[G0W0@r2SCAN (with r2SCAN's spin-orbit coupling added)] monoclinic GaSb2SeS3Cl (P2_1/m): calculated least direct gap by G0W0 with spin-orbit coupling = 2.60 eV, calculated excess of the least direct gap over the band gap by G0W0 with spin-orbit coupling = 0.18 eV
[r2SCAN+D4] trigonal ZrPo2 (P-3m1): bulk modulus = 24 GPa
[r²SCAN] russellite Bi2WO6: density = 9.28 g/cm³, energy above competing phases = -44 meV/atom, cohesive energy = 5.13 eV/atom; vs expt.: density 9.5 g/cm³
[r2SCAN+rVV10] rhombohedral YSbSe2 (R-3m): volume = 28.4 Å³/atom
[r²SCAN] monoclinic U3Zr2C5 (C2/m): energy of formation = -0.55 eV/atom
[r2SCAN+rVV10] monoclinic Sc5SbTe5 (C2/m): density = 5.50 g/cm³, energy above competing phases = 25 meV/atom, cohesive energy = 4.68 eV/atom, states at Fermi level = 0.41 per eV per atom
[r²SCAN] pyrochlore Gd2Hf2O7: density = 8.90 g/cm³, energy above competing phases = -1 meV/atom, cohesive energy = 7.49 eV/atom
[r2SCAN+rVV10, against HSE06's band edges] tetragonal Cd5In6Al4S20 (I-4), Na incorporated on the Cd sublattice (NaCd): defect's acceptor level, above the valence-band top = 0.67 eV, defect's deepest level, from the nearer band edge = 0.67 eV
[r²SCAN] Zn2VReO8 (C2): energy of formation = -1.86 eV/atom
[LDA] trigonal Ir2Pt2Cu (P-3m1): volume = 13.8 Å³/atom
[r²SCAN] LaNiSn2 (Cmcm), (131) surface, no spin: surface energy = 0.87 J/m2
[r2SCAN+rVV10] TaSe3 (P21/m): shear modulus = 27 GPa, Young's modulus = 69 GPa
[r²SCAN] rhombohedral AgTaO3 (R-3), (10-17) face: surface energy = 0.53 J/m2
[r²SCAN] trigonal Ta36C17 (P-3m1), NSP calculation: density = 15.01 g/cm³, cohesive energy = 8.49 eV/atom, states at Fermi level = 0.38 per eV per atom
[r2SCAN+rVV10] cubic CsNaMoO4 (F-43m): volume = 26.1 Å³/atom
[r2SCAN+rVV10] orthorhombic Li4Ra3Bi4 (Immm): energy of formation = -0.87 eV/atom
[r²SCAN] orthorhombic Ta3Co2Ir9Zn4 (Cmmm): energy of formation = -0.47 eV/atom
[r²SCAN] monoclinic GdZr7O15F (Cm): density = 6.22 g/cm³, energy above competing phases = 58 meV/atom, cohesive energy = 7.35 eV/atom
[HSE06] triclinic CsSr3Mg7Al9N16 (P1): calculated least direct gap = 3.96 eV
[r2SCAN+D4] LiB24N24 (P2/m): volume = 8.8 Å³/atom
[r2SCANh] triclinic Lu15AgBi16O48 (P1): volume = 15.4 Å³/atom
[r²SCAN] Ca2CuGa3P4 (R3m): energy of formation = -0.79 eV/atom
[r2SCAN+rVV10] rhombohedral AlGeS3 (R-3): volume = 19.8 Å³/atom
[HSE06, as a correction to r2SCAN+U+rVV10] W2Re2O13 (C2), (001) surface: ionisation energy by HSE06 = 9.64 eV, electron affinity by HSE06 at the most stable face = 5.77 eV